the gas-phase reaction ZnCl2(py) → ZnCl2 + pyridine (py: pyridine) was studied in a collision-limit estimate on CCSD(T)//PBE0-D3(BJ) (remark: not checked against measurements), where its log10 of the upper-bound first-order rate constant (s⁻¹) in the high-pressure limit at 200 °C equals 4.9, its log10 of the upper-bound first-order rate constant (s⁻¹) in the high-pressure limit at 300 °C equals 7.1 and its log10 of the upper-bound first-order rate constant (s⁻¹) in the high-pressure limit at 400 °C equals 8.6.

Within a collision-limit estimate on CCSD(T)//PBE0-D3(BJ), the gas-phase reaction LaCl → La + Cl (remark: not checked against measurements; a ground state's spin is unsure; spin-orbit coupling is treated only roughly) is found to have a log10 of the upper-bound first-order rate constant (s⁻¹) in the high-pressure limit at 200 °C of -39.2, a log10 of the upper-bound first-order rate constant (s⁻¹) in the high-pressure limit at 300 °C of -29.8 and a log10 of the upper-bound first-order rate constant (s⁻¹) in the high-pressure limit at 400 °C of -23.2.

the gas-phase reaction AlF3(SMe2) → AlF3 + Me2S was studied in a collision-limit estimate on ωB97M(2)//PBE0-D3(BJ) (remark: not checked against measurements), where its log10 of the upper-bound first-order rate constant (s⁻¹) in the high-pressure limit at 200 °C equals 4.0, its log10 of the upper-bound first-order rate constant (s⁻¹) in the high-pressure limit at 300 °C equals 6.4 and its log10 of the upper-bound first-order rate constant (s⁻¹) in the high-pressure limit at 400 °C equals 8.0.

the gas-phase reaction Zr(NMe2)3(SMe) → Zr(NMe2)3 + SMe was studied in a collision-limit estimate on ωB97M-V//PBE0-D3(BJ) (remark: not checked against measurements), where its log10 of the upper-bound first-order rate constant (s⁻¹) in the high-pressure limit at 200 °C equals -22.8, its log10 of the upper-bound first-order rate constant (s⁻¹) in the high-pressure limit at 300 °C equals -15.6 and its log10 of the upper-bound first-order rate constant (s⁻¹) in the high-pressure limit at 400 °C equals -10.5.

Within a collision-limit estimate on PBE0-D3(BJ), the gas-phase reaction SiBr3 → SiBr2 + Br (remark: not checked against measurements) is found to have a log10 of the upper-bound first-order rate constant (s⁻¹) in the high-pressure limit at 200 °C of -8.8, a log10 of the upper-bound first-order rate constant (s⁻¹) in the high-pressure limit at 300 °C of -4.5 and a log10 of the upper-bound first-order rate constant (s⁻¹) in the high-pressure limit at 400 °C of -1.4.

Within a collision-limit estimate on ωB97M-V//PBE0-D3(BJ), the gas-phase reaction ZrMeCl3 → ZrCl3 + Me (remark: not checked against measurements) is found to have a log10 of the upper-bound first-order rate constant (s⁻¹) in the high-pressure limit at 200 °C of -14.7, a log10 of the upper-bound first-order rate constant (s⁻¹) in the high-pressure limit at 300 °C of -9.1 and a log10 of the upper-bound first-order rate constant (s⁻¹) in the high-pressure limit at 400 °C of -5.2.

the gas-phase reaction Mo(SiMe3)F5 → MoF5 + SiMe3 was studied in a collision-limit estimate on CCSD(T)//PBE0-D3(BJ) (remark: not checked against measurements), where its log10 of the upper-bound first-order rate constant (s⁻¹) in the high-pressure limit at 200 °C equals 2.8, its log10 of the upper-bound first-order rate constant (s⁻¹) in the high-pressure limit at 300 °C equals 5.8 and its log10 of the upper-bound first-order rate constant (s⁻¹) in the high-pressure limit at 400 °C equals 7.8.

Within a collision-limit estimate on ωB97M(2)//PBE0-D3(BJ), the gas-phase reaction Hf(NMe2)(OH)3 → Hf(OH)3 + NMe2 (remark: not checked against measurements) is found to have a log10 of the upper-bound first-order rate constant (s⁻¹) in the high-pressure limit at 200 °C of -23.3, a log10 of the upper-bound first-order rate constant (s⁻¹) in the high-pressure limit at 300 °C of -16.0 and a log10 of the upper-bound first-order rate constant (s⁻¹) in the high-pressure limit at 400 °C of -10.9.